Calculated properties

Ga$_4$AsN$_3$ (space group P$\bar{4}$3m) by PBEsol => G$_{Hill}$ 72.36 GPa, Young's modulus E in the Hill approximation 184.5 GPa, elastic stiffness constant C$_{11}$ 200.9 GPa, elastic stiffness constant C$_{12}$ 104.7 GPa, elastic stiffness constant C$_{44}$ 95.14 GPa
Pb2CGe (space group P3m1) by PET-MAD-S 1.6 (machine-learned potential) => G$_{Hill}$ 23.28 GPa, Young's modulus E in the Hill approximation 61.21 GPa, elastic stiffness constant C$_{11}$ 82.95 GPa, elastic stiffness constant C$_{12}$ 39.68 GPa, elastic stiffness constant C$_{13}$ 37.21 GPa, elastic stiffness constant C$_{33}$ 102.5 GPa
Sn4Te3Se (space group R3m) by PBEsol => G$_{Hill}$ 23.85 GPa, Young's modulus E in the Hill approximation 59.55 GPa, elastic stiffness constant C$_{11}$ 73.93 GPa, elastic stiffness constant C$_{12}$ 18.63 GPa, elastic stiffness constant C$_{13}$ 30.28 GPa, elastic stiffness constant C$_{33}$ 50.90 GPa
WTiSi$_2$ (space group Pmc2$_1$) by PET-OMat-S (machine-learned potential) => G$_{Hill}$ 91.30 GPa, Young's modulus E in the Hill approximation 235.7 GPa
SnSi$_2$ (space group Imma), in the GeSi$_2$ lattice by PET-MAD-S 1.6 (machine-learned potential) => G$_{Hill}$ 38.69 GPa, Young's modulus E in the Hill approximation 105.6 GPa
NbMo3N4 (space group P2/m) by PET-MAD-S 1.6 (machine-learned potential) => G$_{Hill}$ 173.5 GPa, Young's modulus E in the Hill approximation 433.3 GPa, Poisson's ratio (Hill) 0.249, polycrystalline P-wave velocity 7.645 km/s, shear sound speed (polycrystalline) 4.420 km/s, Debye temperature (elastic) 673.4 K
zirconium diselenide (space group P$\bar{3}$m1) by PBE+D3(BJ) => G$_{Hill}$ 26.66 GPa, Young's modulus E in the Hill approximation 64.00 GPa, elastic stiffness constant C$_{11}$ 110.5 GPa, elastic stiffness constant C$_{12}$ 22.15 GPa, elastic stiffness constant C$_{13}$ 8.76 GPa, elastic stiffness constant C$_{33}$ 48.68 GPa
Ba$_2$MnMoSe$_6$ (space group I4/m) by PET-OMat-S (machine-learned potential) (remark: not the ground state) => G$_{Hill}$ 16.67 GPa, Young's modulus E in the Hill approximation 44.42 GPa, elastic stiffness constant C$_{11}$ 99.73 GPa, elastic stiffness constant C$_{12}$ 23.64 GPa, elastic stiffness constant C$_{13}$ 29.46 GPa, elastic stiffness constant C$_{33}$ 50.39 GPa
BaZrP$_2$O$_8$ (space group P$\bar{3}$m1) by PBEsol => G$_{Hill}$ 41.23 GPa, Young's modulus E in the Hill approximation 103.4 GPa, elastic stiffness constant C$_{11}$ 161.6 GPa, elastic stiffness constant C$_{12}$ 75.70 GPa, elastic stiffness constant C$_{13}$ 31.85 GPa
Sn$_3$P$_4$ (space group P6$_3$/m) by PET-MAD-S 1.6 (machine-learned potential) => G$_{Hill}$ 18.16 GPa, Young's modulus E in the Hill approximation 48.34 GPa, elastic stiffness constant C$_{11}$ 72.15 GPa, elastic stiffness constant C$_{12}$ 39.05 GPa, elastic stiffness constant C$_{13}$ 29.97 GPa, elastic stiffness constant C$_{33}$ 86.10 GPa
TaMnMoP$_3$ (space group R3) by SevenNet-0 (machine-learned potential) => G$_{Hill}$ 54.86 GPa, Young's modulus E in the Hill approximation 147.9 GPa, elastic stiffness constant C$_{11}$ 181.3 GPa, elastic stiffness constant C$_{12}$ 117.0 GPa, elastic stiffness constant C$_{13}$ 155.2 GPa, elastic stiffness constant C$_{33}$ 358.6 GPa
K$_3$TaSb$_2$O$_9$ (space group P$\bar{3}$m1) by MACE-MPA-0+D3(BJ) (machine-learned potential) => G$_{Hill}$ 111.4 GPa, Young's modulus E in the Hill approximation 270.6 GPa, elastic stiffness constant C$_{11}$ 302.2 GPa, elastic stiffness constant C$_{12}$ 79.67 GPa, elastic stiffness constant C$_{13}$ 93.35 GPa, elastic stiffness constant C$_{33}$ 285.1 GPa
NaLiBi$_2$O$_6$ (space group R3) by MACE-MPA-0 (machine-learned potential) => G$_{Hill}$ 49.55 GPa, Young's modulus E in the Hill approximation 125.0 GPa, elastic stiffness constant C$_{11}$ 149.1 GPa, elastic stiffness constant C$_{12}$ 53.05 GPa, elastic stiffness constant C$_{13}$ 58.70 GPa, elastic stiffness constant C$_{33}$ 146.2 GPa
ZrVN$_2$ (space group Imm2) by PET-OMat-S (machine-learned potential) => G$_{Hill}$ 153.3 GPa, Young's modulus E in the Hill approximation 379.6 GPa, Poisson's ratio (Hill) 0.238, polycrystalline P-wave velocity 8.181 km/s, shear sound speed (polycrystalline) 4.794 km/s, Debye temperature (elastic) 720.5 K
Rb$_2$PtH$_4$ (space group I4/mmm), in the K$_2$PtH$_4$ lattice by PBEsol => G$_{Hill}$ 6.35 GPa, Young's modulus E in the Hill approximation 17.70 GPa, elastic stiffness constant C$_{11}$ 29.83 GPa, elastic stiffness constant C$_{12}$ 24.21 GPa, elastic stiffness constant C$_{13}$ 26.76 GPa
potassium arsenide (space group P6$_3$/mmc) by PBEsol => G$_{Hill}$ 6.88 GPa, Young's modulus E in the Hill approximation 17.77 GPa, elastic stiffness constant C$_{11}$ 25.39 GPa, elastic stiffness constant C$_{12}$ 13.23 GPa, elastic stiffness constant C$_{13}$ 4.69 GPa, elastic stiffness constant C$_{33}$ 32.30 GPa
WNiAl10 (space group P312) by PET-OMat-S (machine-learned potential) => G$_{Hill}$ 48.99 GPa, Young's modulus E in the Hill approximation 128.1 GPa, elastic stiffness constant C$_{11}$ 178.5 GPa, elastic stiffness constant C$_{12}$ 74.03 GPa, elastic stiffness constant C$_{13}$ 71.09 GPa, elastic stiffness constant C$_{33}$ 208.8 GPa
Cd3ZnS3Se (space group Pm) by Stillinger-Weber (force field) => G$_{Hill}$ 39.04 GPa, Young's modulus E in the Hill approximation 97.46 GPa, Poisson's ratio (Hill) 0.248, polycrystalline P-wave velocity 4.860 km/s, shear sound speed (polycrystalline) 2.812 km/s, Debye temperature (elastic) 320.9 K
MnFe$_2$CoNi$_8$ (space group C2/m) by MEAM (force field) => G$_{Hill}$ 83.56 GPa, Young's modulus E in the Hill approximation 217.9 GPa
SiGe (space group R$\bar{3}$m), in the SiSn lattice by optB88-vdW => G$_{Hill}$ 33.32 GPa, Young's modulus E in the Hill approximation 57.83 GPa, elastic stiffness constant C$_{11}$ 60.85 GPa, elastic stiffness constant C$_{12}$ -6.69 GPa, elastic stiffness constant C$_{13}$ -8.38 GPa, elastic stiffness constant C$_{33}$ 62.41 GPa
Li$_2$CdSiSe$_4$ (space group I$\bar{4}$) by MACE-MPA-0 (machine-learned potential) => G$_{Hill}$ 14.46 GPa, Young's modulus E in the Hill approximation 37.69 GPa, elastic stiffness constant C$_{11}$ 47.25 GPa, elastic stiffness constant C$_{12}$ 21.28 GPa, elastic stiffness constant C$_{13}$ 26.71 GPa, elastic stiffness constant C$_{33}$ 44.16 GPa
LuNiBi (space group F$\bar{4}$3m), in the LuNiSb lattice by PBE+U => G$_{Hill}$ 59.65 GPa, Young's modulus E in the Hill approximation 151.8 GPa, elastic stiffness constant C$_{11}$ 210.6 GPa, elastic stiffness constant C$_{12}$ 61.57 GPa, elastic stiffness constant C$_{44}$ 51.38 GPa, largest local magnetic moment (spin contribution) 0.000 Bohr magnetons
In2GaAl4N7 (space group Imm2) by PET-OMAD-S (machine-learned potential) => G$_{Hill}$ 85.05 GPa, Young's modulus E in the Hill approximation 219.1 GPa, Poisson's ratio (Hill) 0.288, Vickers hardness (empirical model) 12.84 GPa, polycrystalline P-wave velocity 7.529 km/s, shear sound speed (polycrystalline) 4.110 km/s
SnSi3 (space group P-4m2) by GFN1-xTB (tight binding) => G$_{Hill}$ 32.50 GPa, Young's modulus E in the Hill approximation 85.92 GPa, elastic stiffness constant C$_{11}$ 128.2 GPa, elastic stiffness constant C$_{12}$ 44.86 GPa, elastic stiffness constant C$_{13}$ 65.15 GPa, elastic stiffness constant C$_{33}$ 116.6 GPa
NbVC (space group P3m1) by PET-OMat-S (machine-learned potential) => G$_{Hill}$ 75.40 GPa, Young's modulus E in the Hill approximation 201.7 GPa, elastic stiffness constant C$_{11}$ 375.8 GPa, elastic stiffness constant C$_{12}$ 122.6 GPa, elastic stiffness constant C$_{13}$ 127.2 GPa, elastic stiffness constant C$_{33}$ 358.8 GPa
LuTaO4 (space group I-4m2) by MACE-MPA-0 (machine-learned potential) => G$_{Hill}$ 48.63 GPa, Young's modulus E in the Hill approximation 133.2 GPa, elastic stiffness constant C$_{11}$ 327.0 GPa, elastic stiffness constant C$_{12}$ 96.86 GPa, elastic stiffness constant C$_{13}$ 124.4 GPa, elastic stiffness constant C$_{33}$ 207.2 GPa
Ru$_2$Ir$_2$Cu$_3$Al$_7$ (space group P4mm) by PET-OMAD-S (machine-learned potential) => G$_{Hill}$ 82.08 GPa, Young's modulus E in the Hill approximation 211.8 GPa, elastic stiffness constant C$_{11}$ 251.9 GPa, elastic stiffness constant C$_{12}$ 132.0 GPa, elastic stiffness constant C$_{13}$ 127.5 GPa, elastic stiffness constant C$_{33}$ 236.4 GPa
HfNb$_4$C$_2$N$_3$ (space group R3m) by PET-MAD-S 1.6 (machine-learned potential) => G$_{Hill}$ 118.8 GPa, Young's modulus E in the Hill approximation 310.5 GPa, elastic stiffness constant C$_{11}$ 420.5 GPa, elastic stiffness constant C$_{12}$ 183.1 GPa, elastic stiffness constant C$_{13}$ 207.4 GPa, elastic stiffness constant C$_{33}$ 376.5 GPa
Ba$_4$ICl$_7$ (space group Pm) by LDA => G$_{Hill}$ 15.26 GPa, Young's modulus E in the Hill approximation 40.67 GPa, Poisson's ratio (Hill) 0.333, polycrystalline P-wave velocity 3.666 km/s, shear sound speed (polycrystalline) 1.834 km/s
VMn$_2$Hf (space group Fm$\bar{3}$m) by MACE-MPA-0 (machine-learned potential) => G$_{Hill}$ 65.45 GPa, Young's modulus E in the Hill approximation 175.4 GPa, elastic stiffness constant C$_{11}$ 312.8 GPa, elastic stiffness constant C$_{12}$ 118.2 GPa, elastic stiffness constant C$_{44}$ 49.93 GPa, Poisson's ratio (Hill) 0.340
TaNb$_2$P$_3$ (space group P$\bar{3}$m1) by MACE-MPA-0 (machine-learned potential) => G$_{Hill}$ 82.14 GPa, Young's modulus E in the Hill approximation 210.0 GPa, elastic stiffness constant C$_{11}$ 255.2 GPa, elastic stiffness constant C$_{12}$ 77.13 GPa, elastic stiffness constant C$_{13}$ 131.9 GPa, elastic stiffness constant C$_{33}$ 233.4 GPa
InSc$_2$N$_3$ (space group P$\bar{3}$m1) by PBE => G$_{Hill}$ 114.4 GPa, Young's modulus E in the Hill approximation 284.9 GPa, elastic stiffness constant C$_{11}$ 374.4 GPa, elastic stiffness constant C$_{12}$ 103.4 GPa, elastic stiffness constant C$_{13}$ 88.54 GPa